crystal & symmetry & system & functional & long-wave refractive index by independent particles & long-wave birefringence by independent particles \\
\hline
ScAlCO & P63mc & gap: HSE06, wavelength: 589, thickness: 500 & r2SCAN+rVV10 with independent particles and HSE06's gap, at long wavelengths & 2.55 & 0.213 \\
calcium beryllium zinc arsenide (Ca$_{3}$Be$_{4}$Zn$_{2}$As$_{6}$) & P-3m1 & gap: HSE06, wavelength: 589, thickness: 500 & r2SCAN+rVV10 with independent particles and HSE06's gap, at long wavelengths & 3.04 & 0.073 \\
MoTeO$_{6}$ & R-3 & gap: HSE06, wavelength: 589, thickness: 500 & r2SCAN+U with independent particles and HSE06's gap, at long wavelengths & 2.43 & 0.039 \\
Cd$_{2}$(PO$_{4}$)(OH) & P-1 & gap: HSE06, wavelength: 589, thickness: 500 & r2SCAN+rVV10 with independent particles and HSE06's gap, at long wavelengths & 1.70 & 0.037 \\